DFT results

Compound  System  Method  Remark  Isotropic ¹⁹F hyperfine coupling constant [MHz]  Anisotropic ¹⁹F hyperfine constant b (A∥ = a + 2b) [MHz]
4H-SiC  F dopant on a C site complexed with a vanadium dopant on a Si site, 4H polytype, charge +1, spin 3/2, on the hexagonal site of C and the quasi-cubic site of Si, about C1 symmetry, nucleus: F with 2 Si at 1.91 Å and 1 V at 2.05 Å, part of the defect, 2.05 Å from the atom with the most spin  r²SCAN on HSE06 geometries  this charge is never the stable one; a state with opposed spins is lower; the ground state is unsure; in a test radical the isotropic part was over 25% off the all-electron value  330  26.8